With r2SCAN+rVV10, we obtain for a surface O atom (bonded to H and Si, and to Zr of the adsorbate; donating an H bond to O; level with the adsorbate-free surface's top heavy atom) beside the adsorbed product of the step O-SiMe3* + ZrCl4 → O-ZrCl3* + SiMe3Cl (earlier: SiMe3(NMe2) binds at O-H and loses NMe2 as HNMe2) on (101) face of alpha-cristobalite SiO₂ carrying 4.9 hydroxyls per square nanometre as single silanols (areal coverage of 0.61 per square nanometer) (remark: the product may have lower forms) a bond length O-H of 0.97 Å, a bond length O-Si of 1.67 Å, a bond length O-Zr (to the adsorbate) of 2.38 Å and a hydrogen-bond length from H to its acceptor (donated to O) of 2.19 Å. With r2SCAN+rVV10, we obtain for a surface O atom (bonded to H and 2 Al, and to Hf of the adsorbate; donating 2 H bonds to O; 0.2 Å above the adsorbate-free surface's top heavy atom) beside intact adsorbed Hf(OEt)4 on hydroxylated α-Al₂O₃(0001) surface with 15.3 bridging OH groups per nm² (areal coverage of 0.73 per square nanometer) a bond length O-H of 0.98 Å, a shortest bond length O-Al of 1.90 Å, a longest bond length O-Al of 2.19 Å, a bond length O-Hf (to the adsorbate) of 2.28 Å and a shortest hydrogen-bond length from H to its acceptor (donated to O) of 1.95 Å. With r2SCAN+rVV10, we obtain for a surface O atom (bonded to H and Ga, and to In of the adsorbate; donating an H bond to O; 1.7 Å below the adsorbate-free surface's top heavy atom) beside the adsorbed product of the step O-In(NMe2)2* + H2O → O-In(NMe2)(OH)* + HNMe2 (earlier: In(NMe2)3 monomer binds at O-H and loses NMe2 as HNMe2) on amorphous InGaZnO4 with 6.9 OH per nm² (coverage 0.86 per nm²) (remark: one small patch, and a learned potential made the glass; the surface is metastable, as it has a lower form; the product may have lower forms) a bond length O-H of 0.98 Å, a bond length O-Ga of 2.03 Å, a bond length O-In (to the adsorbate) of 2.09 Å and a hydrogen-bond length from H to its acceptor (donated to O) of 1.80 Å.